Computed values

We ran SG4 on the (100) facet of CaCu2GeS4 (I-42m) (14.5 Å slab) (remark: doubtful: it includes the strain energy of another functional's geometry) and found that its surface energy σ is 0.7 J m-2. When Cu incorporated on the Mg sublattice in Mg2Ga5 (I4/mmm) (1 out of 12) is calculated with PBEsol, the density of states within about 0.4 eV of the Fermi energy is 0.278 states/eV per atom. We ran PET-MAD-S 1.6 (machine-learned potential) on Sc5SiSe3S (Cm) and found that its incompressibility is 82 GPa. When the (110) surface of Ti3Nb2Ru5 (P2/m) (11.2 Å film) is calculated with HISS (remark: doubtful: it includes the strain energy of another functional's geometry), the surface energy σ is 3.0 J m-2. We ran PBEsol+SOC on HfPtAl (P-62m) (remark: doubtful: the cells may differ in a second way, such as a distortion that only some of them made, so their differences needn't come from the stated change) and found that its density of states within about 0.4 eV of the Fermi energy is 0.354 states/eV per atom. We ran optB86b-vdW on ordered GeS0.375Se0.625 (P1) and found that its calculated maximum bandgap in the neighbourhood of the Fermi energy is 0.969 eV and its calculated highest occupied to lowest unoccupied eigenvalue gap is 0.969 eV. When Cd incorporated on the Zn sublattice in La2FeZnC (P4/mmm) (1 out of 6) is calculated with SevenNet-0 (machine-learned potential), the substitutional energy is -0.1 eV. We ran HSE06 on the (100) facet of CaLaZn (I4mm) (3.6 Å slab) (remark: doubtful) and found that its density of states within about 0.2 eV of the Fermi energy is 0.985 states/eV per atom. We ran HSE06 on Cd incorporated on the Al sublattice in Mg3Ag4Al (R-3m) (1 out of 4) (remark: doubtful: it includes the strain energy of another functional's geometry) and found that its substitutional energy is 0.0 eV. When the (110) facet of Fe4IrAl5 (P4/mmm) (6.1 Å slab) is calculated with PBEsol, the work function φ is 4.9 eV. We ran r2SCAN on the (001) facet of TlAt (Fm-3m) (14.0 Å slab) and found that its ionisation energy is 5.3 eV. When the (110) facet of LiScAuAl (F-43m) (4.5 Å slab) is calculated with WC (remark: doubtful: the gap is so narrow that the bands may be crossed or inverted), the calculated min. direct gap is 0.038 eV.